Formula & Space group & Case & Theory & Remark & Result \\
\hline
zinc-blende ZnSe & F-43m & N on Se's site next to a vacancy of Se, charge -1, Cs symmetry & PBEsol at r²SCAN's lattice & the structure may be metastable in r2SCAN & mean N–Zn distance over 4 neighbors of the defect N atom in a 64-site cell with one k-point 1.964 Å \\
B4 ZnO & - & N–S defect pair (N$_\text{O}$–S$_\text{O}$), q = -1, point group C1 & HSE06 at r²SCAN's lattice & - & mean N–Zn distance (defect N to 4 Zn neighbours) 1.903 Å \\